| crystal | case | functional | remark | result |
|---|---|---|---|---|
| thermal ALD of NiSi on Ni/Si-terminated NiSi(010) (axes b < a < c) from Ni(CO)₄, then SiH₃N(CH₃)₂ | doses: 10 Pa for 2 s then 100 Pa for 10 s, with 5 s purges | a mean-field microkinetic model on optB88-vdW//rev-vdW-DF2 (worse than guessing on published processes) | this model missed its lab check; growth from the precursor alone may be false; the model has no sink for the precursor's carbon, so any that stays limits growth; saturation is unsure, as dense layers rebuild the surface; unlimited, CVD-like growth from an endless supply of gas, off the film's composition, with solid C favoured; the amount may depend on the film's assumed reach | net Ni gain per ALD cycle at a substrate temperature of 100 °C 48 atoms/nm²; net Si gain per ALD cycle at a substrate temperature of 100 °C 94 atoms/nm² |
| thermal ALD of Ni on Ni(111) using Ni(dmap)2 followed by SiH(CH₃)₃ | doses: 10 Pa for 2 s then 100 Pa for 10 s, with 5 s purges, dmap: 1-dimethylamino-2-propoxide | a mean-field microkinetic model on rev-vdW-DF2 (worse than guessing on published processes) | this model missed its lab check; may miss an oxide, with no Hubbard U; the model has no sink for the precursor's carbon, so any that stays limits growth; no growth of Ni, with solid SiO2 favoured; that may be false, as this functional puts deposition too far uphill | net Ni gain per ALD cycle at a substrate temperature of 100 °C 0.00 atoms/nm² |